Simulation summary

Formula	Symmetry	Functional	E_vac − E_VBM [eV]
SrBiSe2F (001)	P21/m	r2SCAN+rVV10	5.45
ordered CdTe0.8S0.2 (11-20)	P3m1	r2SCAN+rVV10	5.61